{"compound": "Zn + Re system (two neutral atoms in free space)", "system": "head-on impact, CM-frame energies, lowest electronic state obtained", "method": "scalar-relativistic CCSD(T)", "remark": "not checked against measurements; lacks spin-orbit coupling, which matters here; less sure, as one determinant describes the pair poorly", "distance of closest approach (at 30 eV) [Å]": 1.395}
{"compound": "Sr + Nb system (two neutral atoms in free space)", "system": "head-on impact, CM-frame energies, lowest electronic state obtained", "method": "scalar-relativistic CCSD(T)", "remark": "not checked against measurements", "distance of closest approach (at 3000 eV) [Å]": 0.4641}
{"compound": "Ar + Pt system (two neutral atoms in free space)", "system": "head-on impact, CM-frame energies, lowest electronic state obtained", "method": "scalar-relativistic MP2", "remark": "not checked against measurements; lacks spin-orbit coupling, which matters here", "distance of closest approach (at 1 eV) [Å]": 1.905, "distance of closest approach (at 3 eV) [Å]": 1.763, "distance of closest approach (at 10 eV) [Å]": 1.558, "distance of closest approach (at 30 eV) [Å]": 1.336, "distance of closest approach (at 100 eV) [Å]": 1.073}
{"compound": "He + In system (two neutral atoms in free space)", "system": "head-on impact, CM-frame energies, lowest electronic state obtained", "method": "scalar-relativistic Hartree-Fock", "remark": "not checked against measurements", "distance of closest approach (at 1000 eV) [Å]": 0.281, "distance of closest approach (at 3000 eV) [Å]": 0.1588}
{"compound": "P + Co system (two neutral atoms in free space)", "system": "head-on impact, CM-frame energies, lowest electronic state obtained", "method": "scalar-relativistic CCSD(T)", "remark": "not checked against measurements", "distance of closest approach (at 1000 eV) [Å]": 0.4629, "distance of closest approach (at 3000 eV) [Å]": 0.308}
{"compound": "Mg + Pt system (two neutral atoms in free space)", "system": "head-on impact, CM-frame energies, lowest electronic state obtained", "method": "scalar-relativistic ωB97M-V", "remark": "not checked against measurements; lacks spin-orbit coupling, which matters here", "distance of closest approach (at 1 eV) [Å]": 1.797, "distance of closest approach (at 3 eV) [Å]": 1.697, "distance of closest approach (at 10 eV) [Å]": 1.511, "distance of closest approach (at 30 eV) [Å]": 1.288, "distance of closest approach (at 100 eV) [Å]": 1.022}
{"compound": "Na + Cd system (two neutral atoms in free space)", "system": "head-on impact, CM-frame energies, lowest electronic state obtained", "method": "scalar-relativistic LDA", "remark": "not checked against measurements", "distance of closest approach (at 1 eV) [Å]": 2.168, "distance of closest approach (at 3 eV) [Å]": 1.882, "distance of closest approach (at 10 eV) [Å]": 1.542, "distance of closest approach (at 30 eV) [Å]": 1.260, "distance of closest approach (at 100 eV) [Å]": 0.986, "distance of closest approach (at 300 eV) [Å]": 0.733}
{"compound": "H + Co system (two neutral atoms in free space)", "system": "head-on impact, CM-frame energies, lowest electronic state obtained", "method": "scalar-relativistic r2SCAN", "remark": "not checked against measurements; r2SCAN's free Co atom has a configuration that isn't the lowest in CCSD(T)", "distance of closest approach (at 1 eV) [Å]": 1.014, "distance of closest approach (at 3 eV) [Å]": 0.940, "distance of closest approach (at 10 eV) [Å]": 0.791, "distance of closest approach (at 30 eV) [Å]": 0.610, "distance of closest approach (at 100 eV) [Å]": 0.4229}
{"compound": "an isolated pair of neutral S and Cu atoms", "system": "lowest electronic state found, head-on collision, by centre-of-mass energy", "method": "scalar-relativistic r2SCAN", "remark": "not checked against measurements", "distance of closest approach (at 1 eV) [Å]": 1.537, "distance of closest approach (at 3 eV) [Å]": 1.471, "distance of closest approach (at 10 eV) [Å]": 1.329, "distance of closest approach (at 30 eV) [Å]": 1.132, "distance of closest approach (at 100 eV) [Å]": 0.885, "distance of closest approach (at 300 eV) [Å]": 0.687}
{"compound": "Zr + In system (two neutral atoms in free space)", "system": "head-on impact, CM-frame energies, lowest electronic state obtained", "method": "scalar-relativistic PBE0", "remark": "not checked against measurements", "distance of closest approach (at 1000 eV) [Å]": 0.695, "distance of closest approach (at 3000 eV) [Å]": 0.4905}
{"compound": "an isolated pair of neutral Zn and Sn atoms", "system": "lowest electronic state found, head-on collision, by centre-of-mass energy", "method": "scalar-relativistic r2SCAN", "remark": "not checked against measurements", "distance of closest approach (at 1 eV) [Å]": 2.004, "distance of closest approach (at 3 eV) [Å]": 1.856, "distance of closest approach (at 10 eV) [Å]": 1.622, "distance of closest approach (at 30 eV) [Å]": 1.377, "distance of closest approach (at 100 eV) [Å]": 1.111, "distance of closest approach (at 300 eV) [Å]": 0.877}
{"compound": "an isolated pair of neutral Be and Cs atoms", "system": "lowest electronic state found, head-on collision, by centre-of-mass energy", "method": "scalar-relativistic LDA", "remark": "not checked against measurements", "distance of closest approach (at 1000 eV) [Å]": 0.3829, "distance of closest approach (at 3000 eV) [Å]": 0.2376}
{"compound": "Li + Br system (two neutral atoms in free space)", "system": "head-on impact, CM-frame energies, lowest electronic state obtained", "method": "scalar-relativistic r2SCAN", "remark": "not checked against measurements", "distance of closest approach (at 1 eV) [Å]": 1.460, "distance of closest approach (at 3 eV) [Å]": 1.387, "distance of closest approach (at 10 eV) [Å]": 1.220, "distance of closest approach (at 30 eV) [Å]": 0.972, "distance of closest approach (at 100 eV) [Å]": 0.681, "distance of closest approach (at 300 eV) [Å]": 0.4769}
{"compound": "Kr + Cd system (two neutral atoms in free space)", "system": "head-on impact, CM-frame energies, lowest electronic state obtained", "method": "scalar-relativistic ωB97M-V", "remark": "not checked against measurements", "distance of closest approach (at 1000 eV) [Å]": 0.671, "distance of closest approach (at 3000 eV) [Å]": 0.4734}
{"compound": "an isolated pair of neutral Li and Se atoms", "system": "lowest electronic state found, head-on collision, by centre-of-mass energy", "method": "scalar-relativistic Hartree-Fock", "remark": "not checked against measurements", "distance of closest approach (at 1000 eV) [Å]": 0.2795, "distance of closest approach (at 3000 eV) [Å]": 0.1656}
{"compound": "Mg + Pd system (two neutral atoms in free space)", "system": "head-on impact, CM-frame energies, lowest electronic state obtained", "method": "scalar-relativistic Hartree-Fock", "remark": "not checked against measurements", "distance of closest approach (at 1 eV) [Å]": 1.911, "distance of closest approach (at 3 eV) [Å]": 1.738, "distance of closest approach (at 10 eV) [Å]": 1.495, "distance of closest approach (at 30 eV) [Å]": 1.255, "distance of closest approach (at 100 eV) [Å]": 0.988, "distance of closest approach (at 300 eV) [Å]": 0.741}
{"compound": "an isolated pair of neutral Mg and Hf atoms", "system": "lowest electronic state found, head-on collision, by centre-of-mass energy", "method": "scalar-relativistic r2SCAN", "remark": "not checked against measurements; lacks spin-orbit coupling, which matters here", "distance of closest approach (at 1 eV) [Å]": 2.267, "distance of closest approach (at 3 eV) [Å]": 2.008, "distance of closest approach (at 10 eV) [Å]": 1.637, "distance of closest approach (at 30 eV) [Å]": 1.320, "distance of closest approach (at 100 eV) [Å]": 1.014}
{"compound": "N + Tc system (two neutral atoms in free space)", "system": "head-on impact, CM-frame energies, lowest electronic state obtained", "method": "scalar-relativistic r2SCAN", "remark": "not checked against measurements; r2SCAN's free Tc atom has a configuration that isn't the lowest in CCSD(T)", "distance of closest approach (at 1 eV) [Å]": 1.255, "distance of closest approach (at 3 eV) [Å]": 1.219, "distance of closest approach (at 10 eV) [Å]": 1.130, "distance of closest approach (at 30 eV) [Å]": 0.996, "distance of closest approach (at 100 eV) [Å]": 0.810, "distance of closest approach (at 300 eV) [Å]": 0.627}
{"compound": "Cu + In system (two neutral atoms in free space)", "system": "head-on impact, CM-frame energies, lowest electronic state obtained", "method": "scalar-relativistic MP2", "remark": "not checked against measurements; less sure, as one determinant describes the pair poorly", "distance of closest approach (at 100 eV) [Å]": 1.103}
{"compound": "Ru + Hg system (two neutral atoms in free space)", "system": "head-on impact, CM-frame energies, lowest electronic state obtained", "method": "scalar-relativistic LDA", "remark": "not checked against measurements", "distance of closest approach (at 1 eV) [Å]": 2.080, "distance of closest approach (at 3 eV) [Å]": 1.954, "distance of closest approach (at 10 eV) [Å]": 1.747, "distance of closest approach (at 30 eV) [Å]": 1.508, "distance of closest approach (at 100 eV) [Å]": 1.228, "distance of closest approach (at 300 eV) [Å]": 0.980}
{"compound": "Cu + Hf system (two neutral atoms in free space)", "system": "head-on impact, CM-frame energies, lowest electronic state obtained", "method": "scalar-relativistic MP2", "remark": "not checked against measurements; lacks spin-orbit coupling, which matters here; less sure, as one determinant describes the pair poorly", "distance of closest approach (at 1 eV) [Å]": 1.872, "distance of closest approach (at 100 eV) [Å]": 1.067}
{"compound": "Se + W system (two neutral atoms in free space)", "system": "head-on impact, CM-frame energies, lowest electronic state obtained", "method": "scalar-relativistic ωB97M-V", "remark": "not checked against measurements", "distance of closest approach (at 1000 eV) [Å]": 0.673, "distance of closest approach (at 3000 eV) [Å]": 0.4986}
{"compound": "He + Ga system (two neutral atoms in free space)", "system": "head-on impact, CM-frame energies, lowest electronic state obtained", "method": "scalar-relativistic ωB97M-V", "remark": "not checked against measurements", "distance of closest approach (at 1 eV) [Å]": 1.726, "distance of closest approach (at 3 eV) [Å]": 1.385, "distance of closest approach (at 10 eV) [Å]": 1.065, "distance of closest approach (at 30 eV) [Å]": 0.818, "distance of closest approach (at 100 eV) [Å]": 0.569, "distance of closest approach (at 300 eV) [Å]": 0.3751}
{"compound": "an isolated pair of neutral V and Cs atoms", "system": "lowest electronic state found, head-on collision, by centre-of-mass energy", "method": "scalar-relativistic ωB97M-V", "remark": "not checked against measurements", "distance of closest approach (at 1 eV) [Å]": 2.265, "distance of closest approach (at 3 eV) [Å]": 2.017, "distance of closest approach (at 10 eV) [Å]": 1.730, "distance of closest approach (at 30 eV) [Å]": 1.450, "distance of closest approach (at 100 eV) [Å]": 1.141, "distance of closest approach (at 300 eV) [Å]": 0.874}